{"compound": "WMo3S7Te", "space_group": "Pm", "method": "GFN1-xTB (tight binding)", "remark": "doubtful: it relaxed to a cell whose proportions differ from the given one's by over 8%", "mean electron effective mass [electron masses]": 0.89}
{"compound": "HfCuSi", "space_group": "P63/mmc", "method": "r2SCAN+rVV10", "volume [Å³ per atom]": 15.1}
{"compound": "Lu2 O12 Pb2 W2 Zn1", "space_group": "R-3", "system": "lattice fixed to that of Pb2La2ZnW2O12", "method": "DFT (PBEsol)", "mean distance to the nearest neighbour [Å]": 2.038, "mean distance from the Lu site to its 9 nearest neighbours [Å]": 2.478}
{"compound": "PbP2O6F2", "space_group": "P-3", "method": "DD-r2SCANH", "theoretical smallest direct gap [eV]": 6.599}
{"compound": "Ni-Pt-Al compound NiPtAl2", "space_group": "P4/mmm", "method": "PET-OMat-S (machine-learned potential)", "volume [Å³ per atom]": 13.5}
{"compound": "K4WO5", "space_group": "I4", "system": "-1% biaxial strain in the (110) plane", "method": "DFT (r2SCAN)", "theoretical smallest direct gap [eV]": 4.042}
{"compound": "Mn-Ru-Ga compound MnRu3Ga4", "space_group": "P4/mmm", "method": "hybrid DFT (HSE06)", "remark": "doubtful", "lowest optical phonon at the zone centre (negative if imaginary) [cm⁻¹]": -40.95}
{"compound": "Lu-Ir-Co compound Lu2IrCo", "space_group": "P4/mmm", "system": "lattice fixed to that of Sc2IrCo", "method": "DFT (PBEsol)", "density of states within about 0.2 eV of the Fermi level [states/eV per atom]": 0.429, "mean Fermi velocity [10⁵ m/s]": 4.675, "magnetocrystalline anisotropy (positive for an easy axis) [meV/atom]": -0.013, "magnetocrystalline anisotropy per volume (positive for an easy axis) [MJ/m³]": -0.134, "orbital moment of the most magnetic element [μB]": 0.012}
{"compound": "RuCo2NiGe2", "space_group": "P3m1", "method": "DFT (r2SCAN)", "remark": "doubtful", "volume [Å³ per atom]": 12.1}
{"compound": "vanadium molybdenum selenide V2MoSe6", "space_group": "P-6m2", "system": "uniaxial [11-20] strain of +1%", "method": "hybrid DFT (HSE06)", "net magnetic moment [μB per atom]": 0.22}
{"compound": "As1 Ga2 Sb1", "space_group": "Amm2", "method": "DFT (r2SCAN)", "energy relative to the I-42d order [meV/atom]": 14.50}
{"compound": "Ga2 In4 S1 Se5", "space_group": "P3m1", "system": "under 6 GPa pressure", "method": "HSE06+D3", "lattice constant a [Å]": 3.776, "lattice constant c [Å]": 23.18, "density [g/cm³]": 5.951, "mean distance to the nearest neighbour [Å]": 2.509, "shortest distance from In to its first shell of neighbours [Å]": 2.473, "longest distance from In to its first shell of neighbours [Å]": 2.704}
{"compound": "V-Ir-Zn compound V2Ir3Zn", "space_group": "P4/mmm", "method": "DFT-LDA", "remark": "doubtful: it includes the strain energy of another functional's geometry", "formation energy [eV per atom]": -0.42}
{"compound": "Mn-Pt-Au compound Mn5Pt4Au", "space_group": "P4/mmm", "method": "PET-OMat-S (machine-learned potential)", "remark": "not the ground state", "elastic constant C44 [GPa]": 82.55, "Poisson's ratio (Hill average)": 0.317, "longitudinal speed of sound in a polycrystal [km/s]": 3.976, "transverse speed of sound in a polycrystal [km/s]": 2.059, "elastic Debye temperature [K]": 276.4}
{"compound": "Sc-Ag-In compound Sc3Ag2In", "space_group": "P4/mmm", "system": "lattice fixed to that of Sc3Zn2In", "method": "hybrid DFT (HSE06)", "theoretical band gap [eV]": 0.00}
{"compound": "Ag-Zn compound Ag9Zn", "space_group": "P4/m", "method": "GFN1-xTB (tight binding)", "volume [Å³ per atom]": 18.9}
{"compound": "O1 Sr2 Te1", "space_group": "P4/nmm", "system": "under 8 GPa pressure", "method": "DFT (PBEsol)", "volume [Å³ per atom]": 23.3}
{"compound": "As1 Mn1 P1 Sn1", "space_group": "I212121", "method": "DFT (PBEsol)", "remark": "not the ground state", "net magnetic moment [μB per atom]": 0.78}
{"compound": "yttrium scandium indium phosphide YSc2InP", "space_group": "P4/mmm", "method": "hybrid DFT (HSE06)", "density of states within about 0.2 eV of the Fermi level [states/eV per atom]": 0.346}
{"compound": "14H-SiC", "space_group": "P3m1", "measured": "SiC (cubic, beta, F-43m): formation enthalpy -65.3 kJ/mol (298.15 K)", "method": "MS-PBEl", "remark": "doubtful: it includes the strain energy of another functional's geometry", "formation energy [eV per atom]": -0.27}
{"compound": "calcium gallium oxide Ca2Ga2O5", "space_group": "Ima2", "system": "uniaxial [010] strain of -2.4%", "method": "DFT (r2SCAN)", "volume [Å³ per atom]": 12.1}
{"compound": "Pb6SSe4Te", "space_group": "P3m1", "system": "+2.4% biaxial strain in the (0001) plane", "method": "GFN1-xTB (tight binding)", "volume [Å³ per atom]": 26.5}
{"compound": "WCo4Au4", "space_group": "Cm", "method": "hybrid DFT (HSE06)", "theoretical band gap [eV]": 0.00}
{"compound": "Ag-Mg-Tl compound Ag4Mg5Tl", "space_group": "P4/mmm", "method": "DFT-LDA", "density of states within about 0.2 eV of the Fermi level [states/eV per atom]": 0.287}
{"compound": "W-Co-Fe compound WCoFe6", "space_group": "Fmmm", "method": "PET-OMat-S (machine-learned potential)", "remark": "without LO-TO splitting", "highest zone-center phonon frequency [cm⁻¹]": 247}
{"compound": "Br1 I2 Na3", "space_group": "Cm", "system": "Cm site ordering, fraction of unlike pairs = 50%", "method": "DFT (PBEsol)", "formation energy [eV per atom]": -1.41}
{"compound": "C2MgN2Se2", "space_group": "P21/c", "method": "HSE06+D3(BJ)", "formation energy [eV per atom]": -0.03}
{"compound": "MnFe3Co3Pt", "space_group": "P4mm", "system": "-2% biaxial strain in the (001) plane", "method": "hybrid DFT (HSE06)", "remark": "not the ground state; doubtful", "energy relative to the unstrained cell [meV/atom]": 11.83, "mean in-plane stress, positive in tension [GPa]": -7.213}
{"compound": "P1 Sn1 Te3", "space_group": "P21/m", "method": "DFT (PBEsol)", "density of states within about 0.2 eV of the Fermi level [states/eV per atom]": 0.380}
{"compound": "FePt6Pd", "space_group": "Pmm2", "method": "hybrid DFT (HSE06)", "theoretical band gap [eV]": 0.00}
{"compound": "magnesium cadmium mercury sulfide MgCd2HgS4", "space_group": "I-42m", "system": "uniaxial [100] strain of -0.8%", "method": "PBE0-1/3", "onset of strong absorption (10 per μm) [eV]": 3.943, "reflectance at 589 nm [%]": 14.20, "refractive index at 589 nm": 2.210, "extinction coefficient at 589 nm": 0.000, "refractive index at 193 nm": 2.371, "extinction coefficient at 193 nm": 0.672}
{"compound": "lead nickel bismuth fluoride PbNiBiF", "space_group": "P4/nmm", "system": "uniaxial [001] strain of +1.5%", "method": "DFT (PBEsol)", "energy relative to the unstrained cell [meV/atom]": 0.329, "uniaxial stress, positive in tension [GPa]": 0.224}